Calculated properties

[r2SCAN ΔSCF on r2SCAN+rVV10 geometries] hydroxylated w-ZnO(0001) with a bridging OH coverage of 5.6 nm⁻², surface Zn atom (bonded to 4 O, and to O of the adsorbate; 1.1 Å below the adsorbate-free surface's top heavy atom) beside adsorbed atomic O, surface concentration Γ = 0.92 nm⁻² (remark: the slab has an unscreened polarization field; a bond of the surface opens): Zn 2p3/2 XPS shift due to final-state effects, measured from the substrate's own peak = 0.37 eV